## orthorhombic TiTaGaAl in No. 47
MACE-MPA-0 (machine-learned potential) results
shear modulus (Hill average): 66.10 GPa
Young's modulus (Hill average): 172.2 GPa
Poisson's ratio (Hill average): 0.302
longitudinal speed of sound in a polycrystal: 5.266 km/s
transverse speed of sound in a polycrystal: 2.802 km/s
elastic Debye temperature: 369.5 K

## triclinic Ag$_{2}$ZnSiSeS$_{3}$ in No. 1
DFT (PBEsol) results
shear modulus (Hill average): 19.27 GPa
Young's modulus (Hill average): 52.78 GPa
highest zone-centre vibration of the computed cell: 480.0 cm⁻¹
energy of mixing from Ag2ZnSiSe4 and Ag2ZnSiS4 in the I-4 structure: 3.350 meV/atom
Poisson's ratio (Hill average): 0.369
longitudinal speed of sound in a polycrystal: 4.401 km/s

## orthorhombic Al$_{3}$As$_{2}$N in No. 36
PET-OMat-S+D3(BJ) (machine-learned potential) results
shear modulus (Hill average): 50.34 GPa
Young's modulus (Hill average): 129.6 GPa
highest zone-centre vibration of the computed cell: 621.5 cm⁻¹
energy of mixing from AlN and AlAs in the P63mc structure: 117.8 meV/atom
Poisson's ratio (Hill average): 0.288
longitudinal speed of sound in a polycrystal: 6.600 km/s

## rhombohedral Tl$_{3}$BiSe$_{3}$ in No. 160
PET-OMAD-S (machine-learned potential) results
shear modulus (Hill average): 8.68 GPa
Young's modulus (Hill average): 23.10 GPa
elastic constant C11: 38.96 GPa
elastic constant C12: 14.35 GPa
elastic constant C13: 18.54 GPa
elastic constant C33: 26.53 GPa

## rhombohedral CaAgSCl in No. 166
PET-OMat-S+D3(BJ) (machine-learned potential) results
shear modulus (Hill average): 16.11 GPa
Young's modulus (Hill average): 41.57 GPa
elastic constant C11: 73.76 GPa
elastic constant C12: 34.41 GPa
elastic constant C13: 21.98 GPa
elastic constant C33: 30.55 GPa

## hexagonal VZn$_{3}$ in No. 194
SevenNet-0 (machine-learned potential) results
shear modulus (Hill average): 21.75 GPa
Young's modulus (Hill average): 60.60 GPa
energy relative to the Pm-3m structure: 39.77 meV/atom
Poisson's ratio (Hill average): 0.393
longitudinal speed of sound in a polycrystal: 4.142 km/s
transverse speed of sound in a polycrystal: 1.738 km/s

## tetragonal La$_{2}$N in No. 123
SevenNet-0 (machine-learned potential) results
shear modulus (Hill average): 25.18 GPa
Young's modulus (Hill average): 66.09 GPa
elastic constant C11: 84.94 GPa
elastic constant C12: 27.32 GPa
elastic constant C13: 48.94 GPa
elastic constant C33: 135.1 GPa

## Be2CuGaS4 in I-42m
PET-MAD-S 1.6 (machine-learned potential) results
shear modulus (Hill average): 47.82 GPa
Young's modulus (Hill average): 121.6 GPa
elastic constant C11: 129.2 GPa
elastic constant C12: 65.38 GPa
elastic constant C13: 69.21 GPa
elastic constant C33: 133.2 GPa

## tetragonal NbAg$_{4}$ in No. 87
PET-OMat-S (machine-learned potential) results
shear modulus (Hill average): 27.44 GPa
Young's modulus (Hill average): 76.07 GPa
elastic constant C11: 132.9 GPa
elastic constant C12: 90.47 GPa
elastic constant C13: 106.8 GPa
elastic constant C33: 133.5 GPa

## trigonal Al$_{3}$N$_{2}$P in No. 156
SevenNet-0 (machine-learned potential) results
shear modulus (Hill average): 53.36 GPa
Young's modulus (Hill average): 141.3 GPa
elastic constant C11: 180.1 GPa
elastic constant C12: 78.59 GPa
elastic constant C13: 108.4 GPa
elastic constant C33: 320.1 GPa

## tetragonal MgVRh$_{2}$ in No. 123
PET-OMat-S (machine-learned potential) results
shear modulus (Hill average): 61.70 GPa
Young's modulus (Hill average): 160.4 GPa
elastic constant C11: 225.1 GPa
elastic constant C12: 79.34 GPa
elastic constant C13: 110.6 GPa
elastic constant C33: 159.5 GPa

## MgBeSnPbP2As2 in P1
DFT (PBEsol) results
shear modulus (Hill average): 29.44 GPa
Young's modulus (Hill average): 75.82 GPa
highest zone-centre vibration of the computed cell: 558.2 cm⁻¹
energy of mixing from MgBeSn2P2As2 and MgBePb2P2As2 in the P1 structure: -4.880 meV/atom
Poisson's ratio (Hill average): 0.288
longitudinal speed of sound in a polycrystal: 4.457 km/s

## orthorhombic Cd$_{5}$MgS$_{4}$Se$_{2}$ in No. 25
SevenNet-0 (machine-learned potential) results
shear modulus (Hill average): 11.76 GPa
Young's modulus (Hill average): 32.53 GPa
Poisson's ratio (Hill average): 0.383
longitudinal speed of sound in a polycrystal: 3.713 km/s
transverse speed of sound in a polycrystal: 1.619 km/s
elastic Debye temperature: 181.7 K

## RaGaO6I in P312
PET-MAD-S 1.6 (machine-learned potential) results
shear modulus (Hill average): 45.64 GPa
Young's modulus (Hill average): 117.3 GPa
elastic constant C11: 189.2 GPa
elastic constant C12: 84.93 GPa
elastic constant C13: 51.69 GPa
elastic constant C33: 108.4 GPa

## Ti4InGeN2 in P-6m2
PET-OMat-S (machine-learned potential) results
shear modulus (Hill average): 82.96 GPa
Young's modulus (Hill average): 208.8 GPa
elastic constant C11: 237.3 GPa
elastic constant C12: 77.79 GPa
elastic constant C13: 107.8 GPa
elastic constant C33: 235.2 GPa

## monoclinic Y$_{6}$Ge$_{3}$Se$_{2}$S in No. 12
PET-OMAD-S (machine-learned potential) results
shear modulus (Hill average): 42.97 GPa
Young's modulus (Hill average): 107.1 GPa
highest zone-centre vibration of the computed cell: 225.9 cm⁻¹
energy of mixing from Y2GeSe and Y2GeS in the R-3m structure: 4.072 meV/atom
Poisson's ratio (Hill average): 0.246
longitudinal speed of sound in a polycrystal: 4.801 km/s

## BaMgAu in P-6m2
PET-OMAD-S (machine-learned potential) results
shear modulus (Hill average): 8.56 GPa
Young's modulus (Hill average): 23.56 GPa
elastic constant C11: 50.50 GPa
elastic constant C12: 40.06 GPa
elastic constant C13: 21.14 GPa
elastic constant C33: 34.90 GPa

## orthorhombic CaLa$_{2}$AuAl$_{3}$Ge$_{2}$ in No. 38
PET-OMat-S (machine-learned potential) results
shear modulus (Hill average): 36.84 GPa
Young's modulus (Hill average): 93.19 GPa
Poisson's ratio (Hill average): 0.265
longitudinal speed of sound in a polycrystal: 4.368 km/s
transverse speed of sound in a polycrystal: 2.470 km/s
elastic Debye temperature: 289.1 K

## AuPd2Zn in I4/mmm
PET-OMAD-S (machine-learned potential) results
shear modulus (Hill average): 43.17 GPa
Young's modulus (Hill average): 119.3 GPa
elastic constant C11: 203.2 GPa
elastic constant C12: 134.3 GPa
elastic constant C13: 160.5 GPa
elastic constant C33: 201.5 GPa

## orthorhombic Ca$_{6}$PdSb$_{2}$Au$_{3}$ in No. 71
MACE-MPA-0 (machine-learned potential) results
shear modulus (Hill average): 19.99 GPa
Young's modulus (Hill average): 51.70 GPa
highest zone-centre vibration of the computed cell: 184.2 cm⁻¹
energy of mixing from Ca2PdAu and Ca2SbAu in the Fm-3m structure: 7.675 meV/atom
Poisson's ratio (Hill average): 0.293
longitudinal speed of sound in a polycrystal: 3.280 km/s

## tetragonal WMoPt$_{2}$ in No. 123
PET-OMAD-S (machine-learned potential) results
shear modulus (Hill average): 154.6 GPa
Young's modulus (Hill average): 394.6 GPa
energy relative to the Pmm2 structure: 47.78 meV/atom
Poisson's ratio (Hill average): 0.276
longitudinal speed of sound in a polycrystal: 5.184 km/s
transverse speed of sound in a polycrystal: 2.882 km/s

## CsLi2Sb in Pmmn
PET-OMat-S (machine-learned potential) results
shear modulus (Hill average): 8.56 GPa
Young's modulus (Hill average): 21.55 GPa
Poisson's ratio (Hill average): 0.259
longitudinal speed of sound in a polycrystal: 2.760 km/s
transverse speed of sound in a polycrystal: 1.573 km/s
elastic Debye temperature: 163.5 K

## trigonal InAl$_{2}$P$_{2}$Sb in No. 156
PET-OMAD-S (machine-learned potential) results
shear modulus (Hill average): 27.01 GPa
Young's modulus (Hill average): 71.06 GPa
elastic constant C11: 98.26 GPa
elastic constant C12: 47.72 GPa
elastic constant C13: 39.09 GPa
elastic constant C33: 131.7 GPa

## tetragonal YAu$_{4}$CuGa$_{2}$ in No. 123
PET-OMAD-S (machine-learned potential) results
shear modulus (Hill average): 20.86 GPa
Young's modulus (Hill average): 58.83 GPa
elastic constant C11: 147.1 GPa
elastic constant C12: 78.61 GPa
elastic constant C13: 101.2 GPa
elastic constant C33: 126.2 GPa

## In2Al2AsSb3 in P3m1
PET-MAD-S 1.6+D3(BJ) (machine-learned potential) results
shear modulus (Hill average): 24.06 GPa
Young's modulus (Hill average): 62.47 GPa
elastic constant C11: 86.59 GPa
elastic constant C12: 38.20 GPa
elastic constant C13: 27.29 GPa
elastic constant C33: 105.5 GPa

## stannite Cu$_{2}$ZnGeSe$_{4}$ in No. 121
PET-OMAD-S (machine-learned potential) results
shear modulus (Hill average): 26.40 GPa
Young's modulus (Hill average): 69.99 GPa
elastic constant C11: 88.09 GPa
elastic constant C12: 56.42 GPa
elastic constant C13: 56.24 GPa
elastic constant C33: 87.95 GPa

## Au2Hg2Sc2TeS5 in P1
DFT (PBEsol) results
shear modulus (Hill average): 9.90 GPa
Young's modulus (Hill average): 26.49 GPa
Poisson's ratio (Hill average): 0.339
longitudinal speed of sound in a polycrystal: 2.473 km/s
transverse speed of sound in a polycrystal: 1.222 km/s

## monoclinic SnSiGe$_{3}$ in No. 12
PET-OMAD-S (machine-learned potential) results
shear modulus (Hill average): 32.43 GPa
Young's modulus (Hill average): 82.72 GPa
highest zone-centre vibration of the computed cell: 435.4 cm⁻¹
energy of mixing from SnSi4 and SnGe4 in the C2/m structure: 0.579 meV/atom
Poisson's ratio (Hill average): 0.275
Vickers hardness (empirical estimate): 4.897 GPa

## Ti2RhPtGe2 in P-6m2
PET-OMat-S (machine-learned potential) results
shear modulus (Hill average): 47.14 GPa
Young's modulus (Hill average): 128.9 GPa
elastic constant C11: 288.8 GPa
elastic constant C12: 151.9 GPa
elastic constant C13: 109.2 GPa
elastic constant C33: 190.6 GPa

## rhombohedral In$_{3}$GaAsBi$_{3}$ in No. 160
DFT (PBEsol) results
shear modulus (Hill average): 15.33 GPa
Young's modulus (Hill average): 40.82 GPa
elastic constant C11: 61.96 GPa
elastic constant C12: 32.30 GPa
elastic constant C13: 26.23 GPa
elastic constant C33: 69.72 GPa

## tetragonal CuAgB$_{2}$S$_{4}$ in No. 82
r2SCAN meta-GGA results
shear modulus (Hill average): 44.62 GPa
Young's modulus (Hill average): 117.9 GPa
highest zone-centre vibration of the computed cell: 646.6 cm⁻¹
energy of mixing from CuBS2 and AgBS2 in the I-42d structure: 33.86 meV/atom
Poisson's ratio (Hill average): 0.321
longitudinal speed of sound in a polycrystal: 6.196 km/s

## CuAgIn2Se2Te2 in P1
DFT (PBEsol) results
shear modulus (Hill average): 17.54 GPa
Young's modulus (Hill average): 47.35 GPa
Poisson's ratio (Hill average): 0.350
longitudinal speed of sound in a polycrystal: 3.566 km/s
transverse speed of sound in a polycrystal: 1.714 km/s
elastic Debye temperature: 188.2 K